compound  case  functional  binding energy of one added C atom [eV]  volume that one added C atom takes up [Å³]  change of the cell's net moment with one C atom added [μB]
Mn5Si3-type Ti5Si3  C interstitial defect (C_i)  r2SCAN meta-GGA  1.93  -0.2  0.00